HfSc₃ (space group Pmm2) | r2SCAN meta-GGA | partial DOS of Sc 3d states at EF per eV and Sc atom: 0.91 | partial DOS of Hf 5d states at EF per eV and Hf atom: 1.28
Mg₃SrBa₃ (space group Cmmm) | r2SCAN meta-GGA | principal component of the electric field gradient at the strontium site: 1.93 ×10²¹ V/m² | EFG asymmetry parameter η at the Sr site: 0.90 | magnitude of e²qQ/h at the Sr site: 14.3 MHz | highest-frequency Sr NQR line: 2.21 MHz
MnFeZn2 (space group I4/mmm) | r2SCAN meta-GGA | formation energy from the elements: -0.05 eV atom⁻¹
Zn₂Mn (space group I4/mmm) | r2SCAN meta-GGA | absorptive part of the interband relative permittivity at 3 eV: 11 | absorptive part of the interband relative permittivity at 5 eV: 8.9